Simulation summary

Task: estimate the rev-vdW-DF2 result for the reaction Rh(MeCp)(chd)* → Rh(MeCp)* + chd* on Rh(211) precovered with 1.7 (MeCp) per nm² (1.78 nm² cell, chd: 1,3-cyclohexadiene) (remark: this method missed its lab check on clean surfaces' barriers; the layer has a lower arrangement that the search missed; DFT didn't follow the whole path; the clean surface's value is doubtful; it binds differently on the clean surface).
Answer: change in transition-state energy from the clean surface, with both energies relative to the gas 2.00 eV